Computed values

4H-SiC (P63mc), vacancy of C next to a vacancy of Si, 4H polytype, charge +1, spin 3/2, on the hexagonal site of C and the hexagonal site of Si, about C3v symmetry; DD-PBE0 on HSE06 geometries (remark: such values missed their lab check; a state with opposed spins is lower; not HSE06's ground state; not corrected for spin contamination); ZFS parameter D (spin-spin only): 1378 MHz; absolute value of the rhombic ZFS parameter E (spin-spin part): 0.00 MHz
α-quartz SiO2 (P3221), vacancy of Si next to interstitial H, charge +1, spin 1, about C1 symmetry; r2SCAN on HSE06 geometries (remark: such values missed their lab check; not corrected for spin contamination; values under 150 MHz may be the supercell's); ZFS parameter D (spin-spin only): 60654 MHz; absolute value of the rhombic ZFS parameter E (spin-spin part): 62 MHz
cubic diamond (C), Cl_C center, charge -1, spin 1, about C2v symmetry; PBEsol on HSE06 geometries (remark: such values missed their lab check; not corrected for spin contamination); ZFS parameter D (spin-spin only): 3581 MHz; absolute value of the rhombic ZFS parameter E (spin-spin part): 489 MHz